Simulation summary

Compound & Space group & System & Functional & Remark & Result \\
\hline
oxygen loss from adsorbed MoO$_2$I (MoO$_2$I* → MoOI* + O*) on the Mo/Si-terminated (110) slab of tetragonal MoSi$_2$ & - & - & harmonic transition-state theory on optB88-vdW//rev-vdW-DF2 & the same calculation in rev-vdW-DF2 missed its lab check on barriers & log10 of the forward rate constant in s⁻¹ (200 °C) 7.6; log10 of the forward rate constant in s⁻¹ (300 °C) 8.5; log10 of the forward rate constant in s⁻¹ (400 °C) 9.0; log10 of the backward rate constant in s⁻¹ (300 °C, per site at unit coverages) 7.9 \\
monoclinic zirconia & P2$_1$/c & titanium dopant on a zirconium site paired with a silicon dopant on a zirconium site, charge -1, spin 1/2, about C1 symmetry, nucleus: Si with 4 O at 1.64 to 1.71 Å and 1 Ti at 2.84 Å, part of the defect, 2.84 Å from the atom with the most spin & PBEsol on HSE06 geometries & - & net spin on the atom (in its Voronoi cell) 0.002 electrons \\
perovskite-type SrZrO$_3$ in which hafnium replaces 2 of the zirconium atoms in 8 formula units & - & space group P21/m, single quasi-random configuration, relaxed stress-free cell & r²SCAN+rVV10 & not checked against measurements & mean bond length of Sr 2.675 Å; shortest bond of Sr 2.503 Å; effective coordination number of Sr 7.9; largest displacement of Sr from its ideal site 0.18 Å; mean bond length of Hf 2.082 Å; shortest bond of Hf 2.080 Å \\
ZrSi$_2$ (zirconium disilicide) & Cmcm & isolated 0.73 nm thick (001) slab, 4 atomic layers thick, [100] transport direction, T = 300 K & RPBE on rescaled r²SCAN geometries & not checked against measurements & ballistic conductance per width (Fermi level shifted by -0.2 eV) 4.61 G₀/nm; ballistic conductance per width (Fermi level shifted by -0.1 eV) 4.53 G₀/nm; ballistic conductance per width (Fermi level shifted by +0.1 eV) 3.68 G₀/nm; ballistic conductance per width (Fermi level shifted by +0.2 eV) 3.66 G₀/nm \\
4H-silicon carbide & - & chlorine dopant on a carbon site paired with an arsenic dopant on a silicon site, ground-state configuration in each charge state & DD-r²SCAN & not checked against measurements & relaxation volume (charge +2, Fermi level at the valence band top) 14.8 Å³; relaxation volume (charge +2, Fermi level at the conduction band bottom) 15.7 Å³; slope of the formation energy with tensile biaxial strain in the (001) plane (charge +2, Fermi level at the valence band top) -473 meV/%; slope of the formation energy with tensile strain under uniaxial stress along [100] (charge +2, Fermi level at the valence band top, minimum over orientations) -199 meV/%; slope of the formation energy with tensile strain under uniaxial stress along [100] (charge +2, Fermi level at the valence band top, maximum over orientations) -168 meV/% \\
clean (110) facet of RuAl & - & ordered monolayer of the phosphonic acid C6H2F5O3P (R-PO(OH)2 → RPO3H* + ½ H2, R = pentafluorophenyl) & rev-vdW-DF2 & not checked against measurements; r2SCAN+rVV10's magnetism here may be an artefact; a small difference, which magnifies errors & reaction energy per added molecule (on going from 2.66 to 3.19 per nm², negative if favourable) -3.2 eV; reaction energy per added molecule (on going from 3.19 to 3.99 per nm², negative if favourable) -2.5 eV \\
cleavage of adsorbed N$_2$H$_4$ into 2 surface-bound NH$_2$ fragments on the (111) surface of iridium already carrying 1.9 acetylacetonate groups per square nanometer & - & 1.61 nm² cell, acac: acetylacetonate & optB88-vdW//rev-vdW-DF2 & the same calculation in rev-vdW-DF2 missed its lab check on clean surfaces' barriers; any barrier to entering the layer is left out & energy of the transition state relative to the gas-phase reactant -1.43 eV \\
monoclinic hafnium oxide & - & zirconium dopant on a hafnium site paired with a carbon dopant on an oxygen site, charge +3, spin 1/2, on the O site with 3 Hf at a mean 2.08 Å, about C1 symmetry, nucleus: Zr with 6 O at 2.01 to 2.22 Å and 1 C at 2.63 Å, part of the defect, 2.63 Å from the atom with the most spin & PBEsol on HSE06 geometries & the isotropic part is numerically unsure by about 3 MHz; the isotropic part lacks core polarization & isotropic ⁹¹Zr hyperfine coupling a 3.26 MHz \\
near-interfacial V_O defect containing 2 added H atoms, a-La$_2$O$_3$ on a-SiO$_2$ & - & 6.0 Å into the a-SiO$_2$ from interface 1 & HSE06 & one site in one model; a metastable level; the passivant doesn't stay bonded at the defect; the defect moves or rebonds away from this site; includes a wider rearrangement of the stack; its rebonding leaves an atom further out short of a bond; an unsure charge correction; this method missed its lab check & transition level above valence band of amorphous La2O3 (+4/+3) 1.19 eV \\
α-quartz SiO2(0001) with 9.7 geminal silanols per nm² & - & reaction O-H* + WF6 → O-WF5* + HF (first ligand exchange), 1.44 nm² cell & r²SCAN+rVV10 & - & length of the new W-O bond in the product 1.85 Å \\
reaction of TaH(CH$_3$)$_3$Cl with H$_2$ to form TaH$_2$(CH$_3$)$_3$ and HCl in the gas phase & - & - & collision-limit rate theory on PBE0-D3(BJ)//ωB97X-D3(BJ) & the same calculation in ωB97M-V missed its lab check on rates; no saddle was found, and the real rate may be far lower & log10 of an upper bound on the rate constant in cm³ molecule⁻¹ s⁻¹ (100 °C, high-pressure limit) -30.5; log10 of an upper bound on the rate constant in cm³ molecule⁻¹ s⁻¹ (200 °C, high-pressure limit) -25.6; log10 of an upper bound on the rate constant in cm³ molecule⁻¹ s⁻¹ (300 °C, high-pressure limit) -22.4; log10 of an upper bound on the rate constant in cm³ molecule⁻¹ s⁻¹ (400 °C, high-pressure limit) -20.1 \\
AlN (aluminum nitride) & - & nitrogen vacancy paired with a silicon dopant on an aluminum site, total magnetic moment 0 μB for q = +2 and 1 μB for q = +1 & HISS & the pair isn't bound at some charges; from an extrapolated curve; such barriers missed their lab check, and real ones can be far lower & classical capture barrier from the configuration-coordinate curves (electron capture at charge +2) 0.92 eV \\
gaseous InMe(OH2) & - & name: aqua(methyl)indium & binary-encounter-Bethe (BEB) theory on G0W0 levels//ωB97X-D3(BJ) & not checked against measurements & total electron-impact ionization cross section at 8 eV 0.323 Å²; total electron-impact ionization cross section at 10 eV 1.03 Å²; total electron-impact ionization cross section at 12 eV 1.72 Å²; total electron-impact ionization cross section at 15 eV 3.05 Å²; total electron-impact ionization cross section at 20 eV 5.21 Å²; total electron-impact ionization cross section at 30 eV 8.23 Å² \\
hexagonal La2O3 & P-3m1 & C on O's site, net spin 1 μB at charge -1 and 0 μB at charge -2 & DD-r²SCAN & - & mass-weighted displacement ΔQ between the charge states (-1/-2) 2.15 amu^½ Å; largest displacement of an atom between the charge states (-1/-2) 0.06 Å \\
N_O-H complex near the a-SiO$_2$/a-InGaZnO$_4$ interface & - & 3.0 Å into the a-InGaZnO$_4$ from interface 1 & HSE06 & one site in one model; a metastable level; the glass itself may hold the carrier; the passivant doesn't stay bonded at the defect; includes a wider rearrangement of the stack; this method missed its lab check & transition level above valence band of amorphous InGaZnO4 (+2/+1) 2.05 eV \\
rock salt AlN with Be on 8.33% of the cation sites and Hf on 8.33% of the cation sites & - & stress-free, one quasi-random Al40Be4Hf4N48 cell & HSE06 on r²SCAN+rVV10 geometries & the same calculation in r2SCAN+rVV10 missed its lab check & energy relative to the wurtzite phase 256.0 meV per formula unit \\